DFT results

## product complex of the vapor-phase ligand redistribution WF6 + Al(CH3)3 → W(CH3)F5 + Al(CH3)2F, multiplicity: singlet
ωB97X-D3(BJ) results
entropy minus the summed entropies of the isolated reactants, all at 1 bar and 298 K: -175.2 J/(mol K)
bond length d_F–Al of the additional bond between the two reacting species: 1.84 Å
Mayer bond order of the additional F–Al bond between the two reactants: 0.53
net Hirshfeld charge on the first reactant moiety: -0.12 e

## an isolated pair of neutral Ag and Ba atoms, lowest electronic state found, head-on collision, by centre-of-mass energy
scalar-relativistic r2SCAN results
remark: not checked against measurements
distance of closest approach at 1 eV: 2.162 Å
distance of closest approach at 3 eV: 2.017 Å
distance of closest approach at 10 eV: 1.771 Å
distance of closest approach at 30 eV: 1.513 Å
distance of closest approach at 100 eV: 1.229 Å
distance of closest approach at 300 eV: 0.987 Å

## low-density amorphous InGaZnO4 (5.53 g/cm³), O atom (bonded to 2 In and 1 Ga; 2.95 Å from the defect) at interstitial H (charge -1; as H on metal; nearest metals In at 1.9 Å, In at 2.0 Å, Zn at 2.2 Å, Ga at 3.2 Å and Zn at 3.3 Å)
r2SCAN results
remark: such values missed their lab check; a learned potential made the glass; usually not the lowest form at this charge
¹⁷O NMR quadrupolar coupling parameter C_Q: 6.47 MHz
EFG asymmetry parameter η: 0.10

## Ru(0001)-(2×2) with 0.25 ML of O in hcp sites, surface Ru atom (bonded to H, O and 9 Ru; 1.1 Å below the adsorbate-free surface's top heavy atom; one of 2 alike) beside the adsorbed product of the step N2H4 → NHNH2* + H* (N2H4 dissociates at a bond to H), adsorbate coverage of 0.99 per nm²
r2SCAN ΔSCF on r2SCAN+rVV10 geometries results
remark: the product may have lower forms
Fermi-referenced Ru 3d5/2 XPS binding energy calibrated to a single measured peak: 280.07 eV
XPS chemical shift of Ru 3d5/2 from the substrate component: 0.08 eV
ΔBE_initial(Ru 3d5/2) vs. substrate peak: 0.15 eV
final-state contribution to the Ru 3d5/2 core-level shift relative to the substrate peak: -0.07 eV

## reaction Rh(cod)* → Rh* + cod* on Rh(111), cod: 1,5-cyclooctadiene
harmonic transition-state theory on RPBE//rev-vdW-DF2 results
remark: a much lower path may exist; DFT didn't follow the whole path
log10 k_fwd (s⁻¹) at 200 °C: -10.4
log10 k_fwd (s⁻¹) at 300 °C: -6.4
log10 k_fwd (s⁻¹) at 400 °C: -3.7
300 °C reverse rate constant per site at unit coverages, log10(k/s⁻¹): 8.3

## Al vacancy hopping along the symmetric Σ3 (111)[1-10] tilt boundary in CsCl-structure IrAl
RPBE results
remark: not checked against measurements
diffusion barrier along [1-10]: 0.82 eV
diffusion barrier along [11-2]: 0.82 eV
lowest activation energy for migration along the boundary minus that in the bulk: -1.40 eV
migration barrier in the easiest direction minus the bulk's, plus the segregation energy: 0.21 eV

## amorphous In-Ga mixed oxide with a molar In-to-Ga ratio of 1:1, O atom (neighbours Ga at 1.82 Å (which has 4 O), Ga at 2.05 Å (5 O), In at 2.19 Å (5 O); 2.48 Å from the defect) at an O vacancy holding one H (charge -1; as H on metal; the missing O was bonded to 1 In and 2 Ga; nearest metals In at 1.5 Å, Ga at 1.7 Å, Ga at 2.7 Å, Ga at 3.5 Å and In at 3.7 Å)
r2SCAN results
remark: such values missed their lab check; a learned potential made the glass; metals trap two of the electrons, and in HSE06 such forms are almost never as stable as charge +1
¹⁷O NMR quadrupolar coupling parameter C_Q: 5.76 MHz
EFG asymmetry parameter η: 0.09

## gas-phase dissociation AsMe2(NCO)⁻ (in loosely held pieces) → AsMe(NCO)⁻ + CH3
ωB97M-V//ωB97X-D3(BJ) results
remark: not checked against measurements
dissociation energy D_0: 1.76 eV